{"compound": "gas-phase reaction SiF3(NHtBu) → SiF3(NH2) + Me2C=CH2", "method": "transition-state theory on ωB97M-V//PBE0-D3(BJ)", "remark": "not checked against measurements", "log10 of the high-pressure rate constant in s⁻¹ (200 °C)": -17.4, "log10 of the high-pressure rate constant in s⁻¹ (300 °C)": -12.0, "log10 of the high-pressure rate constant in s⁻¹ (400 °C)": -8.1}
{"compound": "the reactant complex of the gas-phase reaction WCl5 + Si(OH)(NH2)3 → W(OSi(NH2)3)Cl4 + HCl", "system": "doublet; second reactant: a molecular model of a silanol on nitride; surface modeled: silicon nitride", "method": "r2SCAN-D4//ωB97X-D3(BJ)", "remark": "not checked against measurements; strong spin-orbit coupling is left out", "enthalpy at 298 K relative to the separated reactants [kJ/mol]": -124.2}
{"compound": "single interstitial Ir atom in a-Al2O3", "system": "q = +3 e, Fermi level in mid-gap, arithmetic mean over the global-minimum sites of the cells", "method": "DD-PBE0 on r2SCAN geometries", "remark": "not checked against measurements; a learned potential made the glass; the glass settled further in some cells", "solution energy (against a free Ir atom) [eV]": -1.87}
{"compound": "a-InGaZnO4 (cooling rate 270 K/ps)", "system": "Ga atom (bonded to 4 O; 3.22 Å from the defect) at an O vacancy holding one H (charge +1; as H on metal; the missing O was bonded to 1 In, 1 Ga and 1 Zn; nearest metals Ga at 1.8 Å, Zn at 1.9 Å, In at 2.2 Å, Zn at 3.2 Å and Ga at 3.2 Å)", "method": "r2SCAN", "remark": "such values missed their lab check; a learned potential made the glass", "quadrupole coupling C_Q of ⁷¹Ga [MHz]": -12.2, "field-gradient asymmetry η": 0.56}
{"compound": "F* on clean Ru(10-10)", "system": "coverage of 1.09 nm⁻²", "method": "RPBE", "shortest bond from adsorbate F to surface Ru [Å]": 2.16}
{"compound": "α-cristobalite SiO2(101) with 4.9 single silanols per nm²", "system": "band of the bend of OH bonded to Si (mixed with the Si-O stretch of OH bonded to Si; motion of the slab's own bonds; 4 modes per cell) at the reacting site before the step O-H* + SiMe2(NMe2)2 → O-SiMe2(NMe2)* + HNMe2, 1.6 nm² cell", "method": "PBEsol", "remark": "not checked against measurements; rough, from few k-points", "infrared intensity (per cell, summed over both in-plane directions) [km/mol]": 310}
{"compound": "Kr–Tc pair (neutral atoms, isolated)", "system": "lowest electronic state found, unrestricted calculation", "method": "scalar-relativistic r2SCAN", "net number of unpaired spins (0.3 Å apart)": 1, "net number of unpaired spins (0.35 Å apart)": 1, "net number of unpaired spins (0.4 Å apart)": 1, "net number of unpaired spins (0.45 Å apart)": 1, "net number of unpaired spins (0.5 Å apart)": 1, "net number of unpaired spins (0.6 Å apart)": 1}
{"compound": "beta-Si3N4", "space_group": "P63/m", "system": "Al on Si's site next to C on Si's site, charge 0, C1 symmetry, local vibrational mode: the 3rd highest of 3, mostly of atoms other than the defect's C, in a phonon gap", "method": "HSE06 at r2SCAN's lattice", "remark": "its lab check passed, but had no case like this; may lie within the host's longitudinal optical band", "harmonic wavenumber [cm-1]": 766}